Calculated properties

rev-vdW-DF2 predicts that SiHF₃ adsorbed on CoSi₂(110) exposing both Co and Si atoms has a d_max(F-Si) within the adsorbate of 1.59 Å and an intramolecular Si–H bond length of the adsorbed species of 1.47 Å.